Calculated properties

Ta4WTiC6 (No. 12), -1.2% (100) biaxial strain by r2SCAN meta-GGA => computed bandgap energy 0.00 eV
Ti4IrCu3 (No. 123) by DFT (PBE) => electronic DOS in a window of about ±0.2 eV centered on the Fermi energy 1.178 states/eV per atom
high quartz (SiO2), +0.75% [1-100]/[11-20] shear strain by DFT (PBEsol) (remark: doubtful) => hole effective mass (harmonic mean over directions) 2.974 m_e
HfSi2GeO8 (No. 2) by LDA+U => computed bandgap energy 2.56 eV
SnSi3S8 (No. 5), +5.4% [010]/[001] shear strain by r2SCAN meta-GGA => me* 0.66 m_e
B3N2As (P-6m2), on the lattice of B3N2P by DFT-LDA => computed bandgap energy 0.00 eV
VWSi2 (No. 47) by PET-MAD-S 1.6 (machine-learned potential) => arithmetic mean of the Voigt and Reuss shear moduli 88.21 GPa, VRH Young's modulus 230.3 GPa, ν (Hill average) 0.305, polycrystalline P-wave velocity 5.904 km s⁻¹, polycrystalline shear wave velocity 3.125 km s⁻¹, Debye temperature from elastic constants 438.1 K
In2PAs (No. 115) by DFT (PBEsol) => average volume per atom 26.7 Å³ per atom